- Al<sub>2</sub>SiO<sub>5</sub> (amorphous), one H2 molecule, at one cell's bottleneck, in a ring of 5 Al, 1 Si and 6 O atoms, centred 1.75 Å from the nearest atom of the undisturbed glass, closest contact H to O 1.90 Å: rev-vdW-DF2 on r²SCAN+rVV10 geometries (remark: not checked against measurements; a learned potential made the glass; counted from a lower form of the glass) percolation barrier for diffusion through the glass, measured from the deepest site 1.21 eV
- a-SiBCN (8 at.% H, Si<sub>28</sub>B<sub>24</sub>N<sub>54</sub>C<sub>8</sub>H<sub>10</sub> supercell), one CO molecule: rev-vdW-DF2 on r²SCAN+rVV10 geometries (remark: not checked against measurements; the glass is a bond-switching model; for the intact gas, which may also react with the glass; may be too low, as a cell with no path isn't counted; in some cells counted from a lower form of the glass) overall diffusion barrier along the optimal minimum-energy path (MEP) through the glass, referenced to the lowest-energy site (4-cell median) 1.57 eV
- a-SiCN:H with 21 at.% H (modeled as Si<sub>46</sub>N<sub>32</sub>C<sub>26</sub>H<sub>28</sub>), one HCl molecule: rev-vdW-DF2 on r²SCAN+rVV10 geometries (remark: not checked against measurements; the glass is a bond-switching model; for the intact gas, which may also react with the glass; may be too low, as a cell with no path isn't counted; in some cells counted from a lower form of the glass) barrier to diffusion (highest point of the easiest path through the glass, relative to the lowest site, median from one cell) 1.55 eV
- amorphous AlN, one Ne atom: r²SCAN on r²SCAN+rVV10 geometries (remark: not checked against measurements; a learned potential made the glass; in some cells counted from a lower form of the glass) overall diffusion barrier along the optimal minimum-energy path (MEP) through the glass, referenced to the lowest-energy site (5-cell median) 2.78 eV